Calculated properties

monoclinic NaTlMgBr₄ (P2₁/m, #11) / r²SCAN+rVV10 / volume 31.0 Å³/atom
tetragonal Ru₂TiGe (P4/mmm, #123) / DFT-r2SCAN / volume 13.8 Å³/atom
rhombohedral Sr₂AgP (R3̄m, #166) / r²SCAN+rVV10 / volume 32.3 Å³/atom
trigonal Ca₃Y₂Mg₄ (P3̄m1, #164) / DFT-r2SCAN / volume 30.7 Å³/atom